| formula | space group | system | experimental value | method | result |
|---|---|---|---|---|---|
| SrPbHf2O6 | Imm2 | +1% uniaxial strain along [001] | - | r2SCANh | calculated E<sub>g</sub> (direct) 4.846 eV |
| monoclinic Sc<sub>3</sub>Se<sub>2</sub>S<sub>2</sub> | C2/m | - | - | DFT-r2SCAN | electronic DOS in a window of about ±0.2 eV centered on the Fermi energy 0.292 states/eV per atom |
| MgZnTe2 | Pmc21 | +2.4% biaxial strain in the (100) plane | - | DFT-PBEsol | energy difference ΔE with respect to the unstrained lattice 8.126 meV atom⁻¹; mean biaxial stress (tension positive) 1.768 GPa |
| beta-gallium nitride | - | uniaxially strained by -3% along [111] | unstrained GaN (zincblende, F-43m): band gap 3.23 eV (direct, modulated photoreflectance) | DD-PBE0 | calculated E<sub>g</sub> (direct) 2.984 eV |